r²SCAN+SOC predicts that intermetallic SrCaAuZn (space group Amm2) has a mean density of states in a window of roughly ±0.2 eV centred on EF of 0.612 states/eV per atom and a Fermi-surface average of vF of 4.392 10⁵ m/s.
PET-MAD-S 1.6 (machine-learned potential) gives V₂CN (space group P3m1) a shear modulus (VRH average) of 140.9 GPa, a Young's modulus E in the Hill approximation of 359.0 GPa, a C11 of 440.8 GPa, a C12 of 157.2 GPa, a C13 of 191.6 GPa and a C33 of 416.7 GPa.
HSE06 gives ZnSnBi2 (space group I-42d) a theoretical electronic band gap of 0.00 eV.
LDA gives Zr2TiN3 (space group Immm) (remark: doubtful: it includes the strain energy of another functional's geometry) a ΔHf of -2.12 eV per atom.
PBEsol gives intermetallic Hf₂Au₂InGa (space group P-4m2) a theoretical electronic band gap of 0.45 eV.
HSEsol gives LaPd2Sn2 (space group C2/m) a mean density of states in a window of roughly ±0.2 eV centred on EF of 0.416 states/eV per atom.
PBEsol predicts that PtAg2In (space group I-4m2) (remark: doubtful: it relaxed to a cell whose proportions differ from the given one's by over 8%) has an electrical resistivity at 300 K of 6.3 μΩ cm.
MGGAC gives the silver lead bromide AgPb₂Br₅ (space group C2/c) a theoretical direct gap Eg,dir of 2.743 eV.
PET-OMAD-S+D3(BJ) (machine-learned potential) predicts that cinnabar (HgS) (space group P3221) has a lowest zone-center optical phonon frequency (negative if imaginary) of 36.19 cm⁻¹.
PBEsol gives Na₅H₃F₂ (space group C2/m) a hole effective mass mh* harmonically averaged over directions of 1.584 m_0, a shear modulus (VRH average) of 23.90 GPa, a Young's modulus E in the Hill approximation of 57.34 GPa, a VRH Poisson's ratio of 0.200 and a longitudinal wave velocity of the polycrystalline aggregate of 5.680 km/s.
GW (G0W0@r²SCAN) predicts that the titanium ruthenium telluride TiRuTe (space group F-43m) has a theoretical direct gap Eg,dir of 1.415 eV.
r2SCAN predicts that SrSeO₄ (space group I4₁/a) (biaxial ε∥ = -0.75%, (001) plane) has a lowest zone-center optical phonon frequency (negative if imaginary) of 103.4 cm⁻¹, a relative permittivity εr (electronic contribution, averaged over directions) of 2.966, a polarization-averaged long-wavelength refractive index of 1.722 and an optical anisotropy Δn (ne − no) of -0.013.
PBEsol predicts that Al₄SiC₄ (space group P6₃mc) (biaxial ε∥ = +0.75%, (0001) plane) has an E_strained − E_unstrained of 1.810 meV/atom and a half-trace of the in-plane stress tensor (compression negative) of 3.395 GPa.
r2SCAN gives CuAl₂Se₃I (space group Cm) (at a pressure of 2 GPa) a longest Al–X distance (X = first-shell neighbor) of 2.515 Å and a ΔV/V0 of -4.182 %.
r²SCAN+D4 gives the magnesium silver indium selenide Mg₂AgInSe₄ (space group I-42m) a relative permittivity εr (electronic contribution, averaged over directions) of 5.593 and a polarization-averaged long-wavelength refractive index of 2.365.
MACE-MPA-0 (machine-learned potential) gives intermetallic ZnPt₂In (space group Pmm2) (biaxial ε∥ = -0.5%, (010) plane) an E_strained − E_unstrained of 0.510 meV/atom and a half-trace of the in-plane stress tensor (compression negative) of -1.009 GPa.
r2SCAN gives intermetallic Hf₂NiGa₃ (space group R-3m) (remark: without LO-TO splitting) a top zone-centre optical mode of 305 cm⁻¹.
r2SCAN predicts that KC₂O₂ (space group C2/m) (with the lattice vectors of RbC₂O₂) (remark: doubtful: it relaxed to a cell whose proportions differ from the given one's by over 8%) has a lowest zone-center optical phonon frequency (negative if imaginary) of 52.69 cm⁻¹, a relative permittivity εr (electronic contribution, averaged over directions) of 2.456 and a polarization-averaged long-wavelength refractive index of 1.567.
HSE06 gives CsKCu₂Cd₂S₄ (space group Cmm2) a theoretical electronic band gap of 3.00 eV.
PBEsol predicts that the lithium indium gallium telluride Li₂InGaTe₄ (space group I-4) (at a pressure of 8 GPa) (remark: without LO-TO splitting) has a top zone-centre optical mode of 504 cm⁻¹.
PBEsol gives CdInGaSe₂Te₂ (space group C2) (at a pressure of 2 GPa) (remark: without LO-TO splitting) a top zone-centre optical mode of 242 cm⁻¹.
vdW-DF2 predicts that the vanadium carbide V₄C₃ (space group Cmmm) (remark: doubtful: it includes the strain energy of another functional's geometry) has a ΔHf of -0.46 eV per atom.
vdW-DF-cx predicts that intermetallic Lu₂PdAg (space group P4/mmm) has a mean density of states in a window of roughly ±0.2 eV centred on EF of 0.655 states/eV per atom and a Fermi-surface average of vF of 5.844 10⁵ m/s.
r²SCAN+SOC gives BaLaAgS3 (space group Cmcm) (+3% uniaxial strain along [001], other dimensions held) an E_strained − E_unstrained of 5.911 meV/atom and an applied uniaxial stress (σ > 0 for tension) of 2.282 GPa.
PET-OMAD-S (machine-learned potential) gives Mg₂Pb₂SSe₃ (space group P3m1) a ΔHf of -0.74 eV per atom.
r²SCAN+SOC gives intermetallic KSr₄ (space group R-3m) a ΔHf of 0.09 eV per atom.
PBEsol predicts that GaAlBAs3 (space group P3m1) (+3% biaxial strain in the (0001) plane) (remark: doubtful: the gap is so narrow that the bands may be crossed or inverted) has a theoretical direct gap Eg,dir of 0.122 eV.
HSE06 predicts that CdGe₂ZnO₄ (space group Pm) has a mean atomic volume of 15.0 Å³/atom.
PBEsol gives the cesium yttrium telluride CsYTe₂ (space group R3m) an average electron effective mass of 0.47 m_0.
r2SCAN gives BaSrCl4 (space group P4/nmm) (2 + 2 superlattice) an average κL at 300 K of 1.923 W/m-K, an in-plane (⊥ c) lattice thermal conductivity at 300 K of 2.049 W/m-K, a κL along the c axis at 300 K of 1.670 W/m-K and an isotropic average of the lattice thermal conductivity tensor at 300 K in the absence of isotopic disorder of 1.938 W/m-K.
HSE06 predicts that Cd2MnI5Cl (space group Cm) (-3% uniaxial strain along [100]) has a net magnetization of 0.56 μB/atom.
r²SCAN+D3(BJ)-ATM predicts that La4Au2Zn3Ag3 (space group Fmm2) has a mean density of states in a window of roughly ±0.4 eV centred on EF of 0.684 states/eV per atom.